DFT results

[RPBE//rev-vdW-DF2] N(CH3)3* → CH3N(CH2)CH3* + H* on the Al-terminated D0₂₃ ZrAl3(110) surface (remark: not checked against measurements): ΔE of reaction with adsorbates at infinite separation = -0.05 eV
[optB88-vdW//rev-vdW-DF2] the reaction Al(C2H5)2Cl* → Al(C2H5)2* + Cl* on Al/Ru-terminated RuAl(110) (remark: this method puts whole depositions too far uphill): ΔE of reaction with adsorbates at infinite separation = 0.17 eV
[rev-vdW-DF2] reaction HCOOH* → HCO* + OH* on Rh(111) precovered with 2.5 Me-amd per nm², 1.57 nm² cell, Me-amd: N,N'-dimethylacetamidinate (remark: not checked against measurements): ΔE of reaction with adsorbates at infinite separation = -0.07 eV
[optB88-vdW//rev-vdW-DF2] CH3CCH3* → CH3CCH2* + H* step on a θ-CuAl2(101) slab with mixed Al/Cu termination (remark: not checked against measurements): ΔE of reaction with adsorbates at infinite separation = -0.10 eV
[r2SCAN+rVV10//rev-vdW-DF2] surface step CH3C(O)2CHC(CH)O* + O* → CH3C(O)2CHC(C)O* + OH* on the (100) face of iridium (remark: not checked against measurements): ΔE of reaction with adsorbates at infinite separation = -0.01 eV